With DFT-HSE06, we obtain for La on C's site in 4H-SiC [P63mc] (4H polytype, hexagonal (h) C site, charge -1, La relaxed off the site) (remark: from a small supercell, whose images affect the defect strongly) a distance from La to Si (the 4th nearest Si among the neighbors of La and of its starting site) of 2.72 Å, a stretching force constant between La and Si (the 4th nearest Si among the neighbors of La and of its starting site) of 10.4 eV/Å², a distance from La to C (the 3rd to 4th nearest C among the neighbors of La and of its starting site) of 2.73 Å and a stretching force constant between La and C (the 3rd to 4th nearest C among the neighbors of La and of its starting site) of 1.1 eV/Å².